Computed values

With r2SCAN ΔSCF, we obtain for a Zn atom (neighbours O at 1.92, 1.94, 2.02 and 2.03 Å; nearest metal Ga at 3.06 Å; 2.67 Å from the defect) at interstitial H (charge +1; as a hydroxyl; nearest metals Zn at 2.5 Å, Zn at 2.5 Å, In at 2.6 Å, Zn at 2.7 Å and Ga at 3.1 Å) in amorphous InGaZnO4 (remark: not checked against measurements; a learned potential made the glass; includes a lasting rearrangement of the glass; without the cell's charged background, about 0.2 eV higher per unit of positive charge) a core-electron binding energy shift ΔCEBE of Zn 2p from the Zn mean in the defect-free film of -0.43 eV.